Computed values

Compound, Symmetry, System, Theory, Remark, Result
Mo(CH2CHCHCH2)3* → Mo(CH2CHCHCH2)2(CH2CHCCH2)* + H* on Mo(110) precovered with 9.1 CO/nm², -, supercell area of 1.75 nm², harmonic transition-state theory on RPBE//rev-vdW-DF2, "the program warned about an electronic state; includes a transfer of charge that depends on the cell, and is probably overstated; may be too fast, as any rise to the separated fragments isn't counted", log10 of the forward rate constant in s⁻¹ at 200 °C -26.8; log10 of the forward rate constant in s⁻¹ at 300 °C -20.1; log10 of the forward rate constant in s⁻¹ at 400 °C -15.5
N_O defect near the interface between amorphous SiO2 and the amorphous InGaZnO4 beneath it, -, "5.5 Å from interface 1 in a-SiO2, coordinated by 2 Si", HSE06, one site in one model; this method missed its lab check, "a_iso (14N, atom with the most spin, q = 0) 24.5 MHz"
amorphous In-Ga-Zn oxide (In:Ga:Zn = 2:3:1), -, "Ga atom (bonded to 5 O at 1.88 to 2.04 Å), defect-free, quenched sample 5", r2SCAN, such values missed their lab check; a learned potential made the glass, ⁷¹Ga C_Q 23.9 MHz; quadrupolar asymmetry parameter ηQ 0.48
α-cristobalite SiO2(101) with 4.9 single Si-OH groups per nm², -, "reaction O-AlMe(OiPr)* + OH → O-Al(OH)(OiPr)* + Me (ligand's substitution by a radical; following O-H* + AlMe2(OiPr) → O-AlMe(OiPr)* + CH4; the grafted Al is bonded to one O and one OH of the surface), 1.63 nm² supercell", HSE06-D3(BJ)//r2SCAN+rVV10, not checked against measurements; an electron probably moves on adsorption; the surface has already gained unpaired spins, "adsorption energy prior to reaction, negative for binding -1.64 eV"
a single Au adatom at an A step (with a square microfacet) of Pd(111), -, -, RPBE, the same calculation in r2SCAN+rVV10 missed its lab check on metal adatoms; the slab's magnetism may be an artefact, energy change on adsorbing a free atom at the step's foot (negative if bound) -2.731 eV
a-InZnO (In:Zn = 5:1), -, "O atom (neighbours In at 2.10 Å (which has 5 O), In at 2.11 Å (6 O), In at 2.14 Å (5 O), In at 2.34 Å (6 O); 2.11 Å from the defect) at an O vacancy (charge +2; the missing O was bonded to 4 In; nearest metals In at 2.1 Å, In at 2.4 Å, In at 2.6 Å, In at 3.1 Å and In at 3.1 Å), smeared by 1 eV, energy axis anchored to the peak position measured for ZnO", LAK with a full core hole on r2SCAN geometries, such values missed their lab check; a learned potential made the glass, "O K-edge absorption onset at a cross section of 0.25 Mb 531.72 eV; spectral centroid Ec of the oxygen K-edge absorption in the range 528 to 548 eV 538.45 eV; position of the 1st of 3 absorption peaks at the O K edge 533.5 eV; E_peak (O K-edge XAS, 2nd of 3 peaks) 539.5 eV; E_peak (O K-edge absorption, peak 3 of 3) 542.9 eV"
reaction Cu(P(CH3)3)(acac)* → Cu(P(CH3)3)* + acac* on Al-terminated θ-CuAl2(001) precovered with 10.9 Al per nm², -, "1.83 nm² cell, acac: acetylacetonate", harmonic transition-state theory on rev-vdW-DF2, this method missed its lab check on clean surfaces' barriers; the saddle has no imaginary mode on a rigid slab; an earlier saddle may be higher, log₁₀ of the surface reaction probability per collision from the gas phase at 300 °C 0.0
monoclinic HfO2, P21/c, "S on O's site next to S on O's site, charge +1, spin 1/2, on the O site with 3 Hf at a mean 2.08 Å and the O site with 3 Hf at a mean 2.08 Å, about C1 symmetry, nucleus: O with 3 Hf at 2.08 to 2.12 Å, 2.6 Å from the atom with the most spin", DD-PBE0 on HSE06 geometries, this charge is never the stable one, isotropic ¹⁷O HFCC -15.1 MHz; uniaxial hyperfine constant b of the oxygen-17 nucleus (A∥ = a + 2b) -6.59 MHz; ¹⁷O CQ -1.12 MHz; ∫(ρ↑ − ρ↓) dV over the atom's Voronoi cell 0.041 electrons
a-InGaO (In:Ga = 1:5), -, "Ga atom (bonded to 4 O; 3.15 Å from the defect) at interstitial H (charge -1; as H on metal; nearest metals Ga at 1.5 Å, In at 2.5 Å, Ga at 2.8 Å, Ga at 2.9 Å and Ga at 3.2 Å)", r2SCAN, "not checked against measurements; a learned potential made the glass; usually not the lowest form at this charge; without the cell's charged background, about 0.2 eV higher per unit of positive charge; with the core hole its sign may differ", initial-state contribution to the Ga 1s binding energy shift from the average over Ga atoms in the defect-free film 0.22 eV; initial-state chemical shift of the Ga 1s XPS binding energy from the same atom's defect-free value 0.15 eV
"clean Si(111) 2×2, adatom/rest-atom reconstructed", -, "S atom (bonded to H and C, and to Si of the surface) of intact adsorbed EtSH, surface coverage 0.65 nm⁻²", r2SCAN ΔSCF on r2SCAN+rVV10 geometries, "not checked against measurements; the real surface's full reconstruction is left out; at best metastable, as a reacted form is lower", initial-state part of the S 2p3/2 shift (relative to S bonded to H and C in gaseous EtSH) 2.82 eV
a-InGaO (In:Ga = 2:1), -, "Ga atom (bonded to 5 O; 3.08 Å from the defect) at an O vacancy (charge +2; the missing O was bonded to 3 Ga; nearest metals Ga at 2.2 Å, Ga at 2.5 Å, Ga at 2.6 Å, Ga at 2.8 Å and Ga at 3.1 Å)", LAK on r2SCAN geometries, "such values missed their lab check; a learned potential made the glass; the structure isn't a minimum in HSE06; the sign means little, as η is near 1", ⁷¹Ga C_Q -22.4 MHz
a-In2O3, -, "O atom (bonded to 4 In at 2.10 to 2.46 Å), sample 7, generated by quenching, no defect introduced", r2SCAN, such values missed their lab check; a learned potential made the glass, nuclear quadrupole coupling constant C_Q of ¹⁷O -2.72 MHz; quadrupolar asymmetry parameter ηQ 0.85
NiAl, Pm-3m, "vacancy-assisted antimony migration, Al-site substitutional–vacancy pair, vacancy also on the Al site", r2SCAN, this method missed its lab check; an upper bound, activation energy of diffusion at a fixed vacancy concentration 1.68 eV
MoP, P-6m2, "Rh solute, chemical-potential range limited by precipitation of the pure elements or by vacancies forming spontaneously, without other compounds as competing phases", r2SCAN, not checked against measurements, "activation energy for interstitial diffusion at equilibrium under Mo-rich conditions, referenced to the most stable site 5.37 eV; activation energy for interstitial diffusion at equilibrium under P-rich conditions, referenced to the most stable site 6.78 eV"
W, Pm-3n, "vacancy-assisted sodium migration, W-site substitutional–vacancy pair, vacancy also on the W site", RPBE on r2SCAN geometries, not checked against measurements, "energy barrier for migration parallel to [010] 3.32 eV; upper limit on the migration energy for diffusion in all three dimensions 3.57 eV; peak energy of the highest impurity–vacancy exchange step, measured from the most strongly bound impurity–vacancy pair 2.74 eV; solute–vacancy binding enthalpy at 0 K (positive when the pair is bound) 1.11 eV"
Ni2Al3, P-3m1, "vacancy-assisted zinc migration, Al-site species + V_Al pair, chemical-potential range cut off by elemental precipitation or spontaneous vacancies, stability against other compounds not imposed", RPBE on r2SCAN geometries, the same calculation in r2SCAN missed its lab check; an upper bound; diffusion in real samples may be far faster, "activation energy of diffusion with equilibrium vacancies, Ni-rich 2.45 eV; activation energy of diffusion with equilibrium vacancies, Al-rich 3.44 eV"
a-GaZnO (Ga:Zn = 1:5), -, "Zn atom (bonded to 3 O at 1.88 to 1.90 Å), sample 4, generated by quenching, no defect introduced", r2SCAN, such values missed their lab check; a learned potential made the glass, ⁶⁷Zn C_Q 56.8 MHz; quadrupolar asymmetry parameter ηQ 0.14
a free-standing (101) film of 6 cation layers cut from tetragonal (P42/nmc) Hf0.5Zr0.5O2, -, "indexed on a 3.6 × 3.6 × 5.2 Å cell, Hf and Zr in alternate planes, with 2 H2O taken up on each face, doped with 2 N for O and 1 O vacancy per 45 Å² cell, dopants in the second cation layer at the face with the higher vacuum level before doping", r2SCAN on r2SCAN+rVV10 geometries, not checked against measurements; includes a lasting rearrangement of the host, solution energy with NH3 consumed and H2O released 2.600 eV per N
"Sc-site Cu at the commensurate Al3Sc(111)/TaN(0001) heterointerface, with TaN in the WC structure type and N-terminated", -, "Γ = 1/0.87 atoms/nm², 1:4 interface supercell, twisted by 0°, TaN lattice strained -1.6% and -1.6%", PBEsol, "not checked against measurements; an idealized interface, with no sites tried inside the TaN", "minimum segregation energy over all sites, relative to a substitutional site in bulk Al3Sc (negative if bound) -0.32 eV"
amorphous oxide with a metal composition of In:Ga:Zn = 3:2:1, -, "Zn atom (bonded to 3 O; to 4 O without the defect; 2.86 Å from the defect) at an O vacancy (charge +2; the missing O was bonded to 1 In, 2 Ga and 1 Zn; nearest metals In at 2.3 Å, Ga at 2.3 Å, Ga at 2.4 Å, Zn at 2.9 Å and Ga at 3.0 Å)", r2SCAN, "not checked against measurements; a learned potential made the glass; without the cell's charged background, about 0.2 eV higher per unit of positive charge; with the core hole its sign may differ", initial-state contribution to the Zn 1s binding energy shift from the average over Zn atoms in the defect-free film 0.55 eV; initial-state chemical shift of the Zn 1s XPS binding energy from the same atom's defect-free value 0.35 eV
2H-phase MoS2 (P63/mmc) with 12.5% substitution of Zr for Mo (dopant density 2.3×10²¹ cm⁻³), -, "layered bulk, neutral dopants in a periodic supercell, undoped r2SCAN+rVV10 lattice parameters, without SOC", LAK on r2SCAN+rVV10 geometries, not checked against measurements, E_K − Ec in the undoped host 0.039 eV
amorphous In-Ga-Zn oxide (In:Ga:Zn = 5:1:6), -, "O atom (bonded to 3 In and 1 Zn at 1.99 to 2.20 Å), defect-free, quenched sample 6", r2SCAN, such values missed their lab check; a learned potential made the glass, nuclear quadrupole coupling constant C_Q of ¹⁷O 3.20 MHz; quadrupolar asymmetry parameter ηQ 0.36
coordination of the C6H6NO6³⁻ ligand to [Cu(H2O)6]²⁺ that forms [Cu(C6H6NO6)(H2O)2]⁻ and liberates 4 H2O under aqueous conditions, -, "ligand, in any protonation state: nitrilotriacetate", PBE0-D3(BJ)/SMD//B3LYP-D4 with 12 explicit outer waters, the same calculation in ωB97M-V/SMD missed its lab check; the method's mean absolute error on like measurements is 3.3 log units, log₁₀ K_bind (25 °C) 23.3
gaseous RuMe4, -, name: tetramethylruthenium, binary-encounter-Bethe (BEB) theory on G0W0 levels//ωB97X-D3(BJ), not checked against measurements, electron-impact TICS at 8 eV 0.0393 Å²; electron-impact TICS at 10 eV 0.622 Å²; electron-impact TICS at 12 eV 1.82 Å²; electron-impact TICS at 15 eV 4.32 Å²; electron-impact TICS at 20 eV 9.21 Å²; electron-impact TICS at 30 eV 15.6 Å²
AlP (F-43m) with O replacing 3.12% of the P atoms (7.6×10²⁰ cm⁻³), -, "ordered doping, neutral 3m-symmetry centers, lattice parameters constrained to undoped r2SCAN values, excluding spin-orbit coupling", LAK on r2SCAN geometries, not checked against measurements, "doping-induced shift of the lowest level of the split conduction band edge (minority spin) -0.248 eV; share of the minority-spin CBM spectral weight carried by the lowest split level 20 %; doping-induced shift of the second-lowest level of the split conduction band edge (minority spin) 0.044 eV; spectral weight of the second-lowest-energy component of the split conduction band minimum in the minority-spin channel 65 %; shift upon doping of the third-lowest split CB-edge level, spin-minority 0.443 eV; spectral weight of the third-lowest CBM-derived level (minority spin) 13 %"
corundum (Al2O3), -, "tantalum-for-aluminum substitution (Ta_Al), spin state with total moment 1 μB for defect charge -3 and 0 μB for defect charge -4, metastable form of the defect at charge -4", HSE06, one charge is never the lowest (negative U), (4-/3-) level relative to the valence band maximum 8.11 eV; (4-/3-) level's depth below the conduction band minimum 0.01 eV
regular Si-O bond adjacent to the HfO2/Si(001) interface, -, "0.4 Å into the Si from interface 1, the upper (001) face of Si against HfO2, total charge 0, reaction: Si-O + H2 → Si-H + H-O", r2SCAN, one path at one site in one model; only H's modes are counted; not checked against measurements, "zero-point energy contribution to the forward reaction barrier for hydrogen (¹H) 0.027 eV; forward-barrier shift from zero-point motion with deuterium 0.019 eV; zero-point energy correction to the reverse barrier for hydrogen -0.098 eV; ΔE_ZPE,rev (D) -0.069 eV; ZPE(final state) − ZPE(initial state), H isotope 0.124 eV; reaction-energy shift from zero-point motion for ²H 0.088 eV"
N2H4 adsorbate on a clean GaN(10-10) substrate, -, "not dissociated, surface concentration 1.01E14 cm-2", r2SCAN+rVV10, not checked against measurements, Ead (negative values indicate attraction to the surface) -2.15 eV
O vacancy near the interface of SiO2 on Si3N4 (model 2), -, "4.2 Å from interface 1 in a-SiO2, coordinated by 2 Si", HSE06, one site in one model; a metastable level; this method missed its lab check; includes rebonding, "1D configuration coordinate offset ΔQ, charge states +2/+1 8.3 amu^½ Å"
extra nickel atom in compacted amorphous SiO2, -, midgap Fermi level, HSE06 on r2SCAN geometries, not checked against measurements; the glass is a bond-switching model, equilibrium charge state 1 e
amorphous InGaZnO4, -, "Ga atom (bonded to 5 O; 3.92 Å from the defect) at an O vacancy holding one H (charge -1; as H on metal; the missing O was bonded to 3 In and 1 Zn; nearest metals In at 1.7 Å, Zn at 1.7 Å, In at 2.1 Å, In at 2.5 Å and Ga at 3.6 Å)", r2SCAN, "not checked against measurements; a learned potential made the glass; it may ionize in a larger cell; metals trap two of the electrons, and in HSE06 such forms are almost never as stable as charge +1; without the cell's charged background, about 0.2 eV higher per unit of positive charge; with the core hole its sign may differ", initial-state contribution to the Ga 1s binding energy shift from the average over Ga atoms in the defect-free film -0.01 eV; initial-state chemical shift of the Ga 1s XPS binding energy from the same atom's defect-free value -0.03 eV
amorphous oxide with a metal composition of In:Ga:Zn = 2:2:1, -, "random O atom, without defects", r2SCAN with a full core hole, such values missed their lab check; a learned potential made the glass, "normalized first moment of the O K-edge absorption spectrum over 528–548 eV (1 eV broadening, calibrated to the measured ZnO peak, 64-site average) 538.48 eV; centroid energy Ec of the O K-edge X-ray absorption spectrum (integration window 528–548 eV, 1 eV broadening, measured ZnO peak as energy calibrant, smallest value for 64 sites) 537.93 eV; highest of 64 site-resolved oxygen K-edge absorption centroids (taken from 528 to 548 eV, spectra broadened by 1 eV and calibrated to the experimental ZnO peak) 539.18 eV; 1-standard-deviation spread in the center of gravity of the O K-edge absorption spectrum over 64 sites 0.26 eV; normalized first moment of the O K-edge XAS (528 to 548 eV, 1 eV broadening, aligned to the measured ZnO peak), averaged across the 11 sites with bonds to 2 In and 1 Ga 538.34 eV; O K-edge XAS centroid (528–548 eV, 1 eV broadening, calibrated to the measured ZnO peak, averaged over the 5 O sites bonded to 2 In, 1 Ga and 1 Zn) 538.58 eV"